First-principles data

single Co adatom on Pd(1 ML, pseudomorphic)/Mo(110)
functional: transition-state theory on RPBE with r²SCAN+rVV10's prefactor
remark: not checked against measurements; the added element's arrangement is assumed
hopping rate per path in the easiest direction at 25 °C: 2e+07 s⁻¹
hopping rate per path in the easiest direction at 100 °C: 2.2e+08 s⁻¹
hopping rate per path in the easiest direction at 250 °C: 3.3e+09 s⁻¹
hopping rate per path in the easiest direction at 400 °C: 1.5e+10 s⁻¹

adsorbed Ru monomer on two Ru monolayers grown pseudomorphically on Cu(111)
functional: transition-state theory on PBEsol
remark: not checked against measurements; a lower route may have been missed; the adatom is partly embedded, or the surface buckles under it; probably depends on the cell's size; functionals disagree on its spin; the added element's arrangement is assumed; the prefactor is assumed, and may be tenfold off
hopping rate per path in the easiest direction at 25 °C: 18 s⁻¹
hopping rate per path in the easiest direction at 100 °C: 4800 s⁻¹
hopping rate per path in the easiest direction at 250 °C: 2.9e+06 s⁻¹
hopping rate per path in the easiest direction at 400 °C: 1.1e+08 s⁻¹

single Au adatom on a 1.5% biaxially stretched Au(111) surface
functional: transition-state theory on PBEsol with r²SCAN+rVV10's prefactor
remark: not checked against measurements
hopping rate per path in the easiest direction at 25 °C: 3.5e+09 s⁻¹
hopping rate per path in the easiest direction at 100 °C: 1.2e+10 s⁻¹
hopping rate per path in the easiest direction at 250 °C: 4.9e+10 s⁻¹

a single Ir adatom on Ir(111) with Cu in a quarter of its top layer
functional: transition-state theory on r²SCAN+rVV10
remark: not checked against measurements; the added element's arrangement is assumed
hopping rate per path in the easiest direction at 25 °C: 0.0017 s⁻¹
hopping rate per path in the easiest direction at 100 °C: 1.9 s⁻¹
hopping rate per path in the easiest direction at 250 °C: 6000 s⁻¹
hopping rate per path in the easiest direction at 400 °C: 510000 s⁻¹

single W adatom on Al(1 ML, pseudomorphic)/Ru(0001)
functional: transition-state theory on r²SCAN+rVV10
remark: not checked against measurements; functionals disagree on its spin; the added element's arrangement is assumed
hopping rate per path in the easiest direction at 25 °C: 6.4e+07 s⁻¹
hopping rate per path in the easiest direction at 100 °C: 5.3e+08 s⁻¹
hopping rate per path in the easiest direction at 250 °C: 6e+09 s⁻¹
hopping rate per path in the easiest direction at 400 °C: 2.3e+10 s⁻¹

a single Ru adatom on Co(0001)
functional: transition-state theory on RPBE
remark: the same calculation in r2SCAN+rVV10 missed its lab check on barriers; only a scale, as the barrier is under 3 kT
hopping rate per path in the easiest direction at 250 °C: 1.5e+11 s⁻¹
hopping rate per path in the easiest direction at 400 °C: 2.6e+11 s⁻¹

individual ruthenium adatom on a two-monolayer pseudomorphic niobium film on W(110)
functional: transition-state theory on PBEsol with r²SCAN+rVV10's prefactor
remark: not checked against measurements; the added element's arrangement is assumed
hopping rate per path in the easiest direction at 25 °C: 110000 s⁻¹
hopping rate per path in the easiest direction at 100 °C: 2.9e+06 s⁻¹
hopping rate per path in the easiest direction at 250 °C: 1.2e+08 s⁻¹
hopping rate per path in the easiest direction at 400 °C: 9.7e+08 s⁻¹

lone Al adatom on Cl/Si(111) with every first-layer Si atom bearing one Cl
functional: transition-state theory on HSE06//r²SCAN+rVV10 with r²SCAN+rVV10's prefactor
remark: the same calculation in r2SCAN+rVV10 missed its lab check on barriers; the program warned about an electronic state; may depend on the cell and k-mesh; only a scale, as the barrier is under 3 kT
hopping rate per path in the easiest direction at 400 °C: 2.3e+11 s⁻¹

a single Ag adatom on monolayer WSe2
functional: transition-state theory on PBEsol with r²SCAN+rVV10's prefactor
remark: the same calculation in r2SCAN+rVV10 missed its lab check on barriers; only a scale, as the barrier is under 3 kT
hopping rate per path in the easiest direction at 25 °C: 4.6e+10 s⁻¹
hopping rate per path in the easiest direction at 100 °C: 8.2e+10 s⁻¹
hopping rate per path in the easiest direction at 250 °C: 1.6e+11 s⁻¹
hopping rate per path in the easiest direction at 400 °C: 2.4e+11 s⁻¹

single Ru adatom on bare CoSi2(111), ending in a Si-Co-Si trilayer
functional: transition-state theory on rev-vdW-DF2 with r²SCAN+rVV10's prefactor
remark: the same calculation in r2SCAN+rVV10 missed its lab check on barriers; functionals disagree on its spin
hopping rate per path in the easiest direction at 25 °C: 8.8e-27 s⁻¹
hopping rate per path in the easiest direction at 100 °C: 5.8e-19 s⁻¹
hopping rate per path in the easiest direction at 250 °C: 4.7e-10 s⁻¹
hopping rate per path in the easiest direction at 400 °C: 4.1e-05 s⁻¹

single Au adatom on monolayer MoS2
functional: transition-state theory on rev-vdW-DF2
remark: the same calculation in r2SCAN+rVV10 missed its lab check on barriers; the prefactor is assumed, and may be tenfold off; only a scale, as the barrier is under 3 kT
hopping rate per path in the easiest direction at 25 °C: 1e+12 s⁻¹
hopping rate per path in the easiest direction at 100 °C: 1.8e+12 s⁻¹
hopping rate per path in the easiest direction at 250 °C: 3.8e+12 s⁻¹
hopping rate per path in the easiest direction at 400 °C: 6.2e+12 s⁻¹

Co adatom on bare TiC(100)
functional: transition-state theory on r²SCAN+rVV10
remark: this method missed its lab check on barriers; only a scale, as the barrier is under 3 kT
hopping rate per path in the easiest direction at 250 °C: 3.3e+11 s⁻¹
hopping rate per path in the easiest direction at 400 °C: 6e+11 s⁻¹

O adatom on bare GaN(10-10)
functional: transition-state theory on HSE06//r²SCAN+rVV10 with r²SCAN+rVV10's prefactor
remark: the same calculation in r2SCAN+rVV10 missed its lab check on barriers
hopping rate per path in the easiest direction at 25 °C: 4.2e-08 s⁻¹
hopping rate per path in the easiest direction at 100 °C: 0.00062 s⁻¹
hopping rate per path in the easiest direction at 250 °C: 36 s⁻¹
hopping rate per path in the easiest direction at 400 °C: 16000 s⁻¹

lone Pt atom on otherwise adsorbate-free θ-TaN(0001) with Ta as the outermost layer
functional: transition-state theory on r²SCAN+rVV10 with rev-vdW-DF2's prefactor
remark: this method missed its lab check on barriers; the program warned about an electronic state; the slab's magnetism may be an artefact
hopping rate per path in the easiest direction at 25 °C: 1300 s⁻¹
hopping rate per path in the easiest direction at 100 °C: 90000 s⁻¹
hopping rate per path in the easiest direction at 250 °C: 1.2e+07 s⁻¹
hopping rate per path in the easiest direction at 400 °C: 1.7e+08 s⁻¹

single Al atom adsorbed on Ti(0001)
functional: transition-state theory on RPBE with PBEsol's prefactor
remark: the same calculation in r2SCAN+rVV10 missed its lab check on barriers
hopping rate per path in the easiest direction at 25 °C: 1.4e+11 s⁻¹

Co adatom on bare TiN(100)
functional: transition-state theory on rev-vdW-DF2 with r²SCAN+rVV10's prefactor
remark: the same calculation in r2SCAN+rVV10 missed its lab check on barriers; functionals disagree on its spin
hopping rate per path in the easiest direction at 25 °C: 7.9e+08 s⁻¹
hopping rate per path in the easiest direction at 100 °C: 3.7e+09 s⁻¹
hopping rate per path in the easiest direction at 250 °C: 2.2e+10 s⁻¹
hopping rate per path in the easiest direction at 400 °C: 5.8e+10 s⁻¹

one Co adatom on a bare (001)-oriented surface of the tetragonal W2N polymorph with the β-Mo2N crystal structure
functional: transition-state theory on r²SCAN+rVV10 with rev-vdW-DF2's prefactor
remark: this method missed its lab check on barriers; the adatom is metastable, as it's lower once it enters or rearranges the surface; the slab's magnetism may be an artefact; the surface is metastable, as it has a lower form
hopping rate per path in the easiest direction at 25 °C: 0.0011 s⁻¹
hopping rate per path in the easiest direction at 100 °C: 1.4 s⁻¹
hopping rate per path in the easiest direction at 250 °C: 5000 s⁻¹
hopping rate per path in the easiest direction at 400 °C: 470000 s⁻¹

single Cl atom adsorbed on Al(111)
functional: transition-state theory on r²SCAN+rVV10
remark: this method missed its lab check on barriers
hopping rate per path in the easiest direction at 25 °C: 2.3e+09 s⁻¹
hopping rate per path in the easiest direction at 100 °C: 8.8e+09 s⁻¹
hopping rate per path in the easiest direction at 250 °C: 3.9e+10 s⁻¹

single H atom adsorbed on Ni(111)
functional: transition-state theory on r²SCAN+rVV10 with RPBE's prefactor
remark: this method missed its lab check on barriers
hopping rate per path in the easiest direction at 25 °C: 4.2e+10 s⁻¹
hopping rate per path in the easiest direction at 100 °C: 1.4e+11 s⁻¹
hopping rate per path in the easiest direction at 250 °C: 5.4e+11 s⁻¹